First-principles data

Task: estimate the DFT (PBEsol) result for NaIn2Br3 (space group C2/m) (ordering with C2 symmetry, 50% of pairs unlike) (remark: doubtful: it relaxed to a cell whose proportions differ from the given one's by over 8%).
Answer: hole eff. mass (directional harmonic avg.) 0.545 m0, Voigt–Reuss–Hill shear modulus 7.04 GPa, isotropic Young's modulus in the Voigt–Reuss–Hill (VRH) scheme 18.85 GPa, highest Γ-point phonon frequency of the simulation cell 140.9 cm^-1, energy relative to the ordered Immm structure 0.640 meV atom⁻¹ and Poisson's ratio (Hill) 0.339